Simulation summary

arsenopyrite-type RuSbTe in P2₁/c was studied in r2SCAN, where its cell volume per atom equals 22.3 A^3/atom.